{"compound": "CoNiIn2", "space_group": "No. 123", "method": "LDA", "total magnetic moment per atom [μB per atom]": 0.18}
{"compound": "Cs2SrMnI2Br4", "space_group": "No. 139", "method": "r2SCAN+rVV10", "total magnetic moment per atom [μB per atom]": 0.50}
{"compound": "MgMnPt2", "space_group": "Cmmm", "method": "LDA", "total magnetic moment per atom [μB per atom]": 1.07}
{"compound": "TiRe3S6Te2", "space_group": "P3m1", "method": "BEEF-vdW", "total magnetic moment per atom [μB per atom]": 0.00}